Calculated properties

When Ba6SnTe3I2 (space group C2/m, monoclinic) is calculated with r2SCAN+rVV10, the average partial charge on barium by Bader partitioning is 1.35 e, the average partial charge on tin by Bader partitioning is -2.11 e, the average partial charge on tellurium by Bader partitioning is -1.43 e and the average partial charge on iodine by Bader partitioning is -0.85 e. When IrP3O9 (space group Cc, monoclinic) is calculated with r2SCAN, the distance between the nearest phosphorus and oxygen atoms is 1.48 angstrom and the distance between the nearest iridium and oxygen atoms is 2.01 angstrom. When BaAlF6 (space group R-3m) is calculated with r2SCAN, the magnetisation μ_0M is 0.11 T and the spin polarization P at the Fermi energy is -100 %. When NiGa2GeO6 (space group C2/c, monoclinic) is calculated with r2SCAN+U, the average partial charge on nickel by Bader partitioning is 1.35 e, the average partial charge on gallium by Bader partitioning is 1.95 e, the average partial charge on germanium by Bader partitioning is 2.57 e and the average partial charge on oxygen by Bader partitioning is -1.30 e. We ran r2SCAN on Be2(BO3)Br (space group R-3c, rhombohedral) and found that its energy above the hull (EAH) is 0.0 meV/atom, its cohesion energy is 5.88 eV per atom and its density is 2.77 g/cm^3. We ran r2SCAN on Ca2Pt4ZnSi3 (space group P-4m2, tetragonal) and found that its color coordinate L* is 80, its CIE 1976 a* coordinate is 1, its CIELAB b* (+ yellow, − blue) is 8 and its C* value in CIELAB color space is 8. We ran r2SCAN on Mg4Ga5Al2 (space group P2/m) and found that its average partial charge on magnesium by Bader partitioning is 1.54 e, its average partial charge on gallium by Bader partitioning is -1.01 e and its average partial charge on aluminum by Bader partitioning is -0.55 e. We ran r2SCAN+rVV10 on ordered Mg0.5Zn0.5Se (space group Pmn21, orthorhombic) and found that its a-axis hole effective mass is 0.85 m0, its c-axis hole effective mass is 1.2 m0 and its hole effective mass along b is 1.9 m0.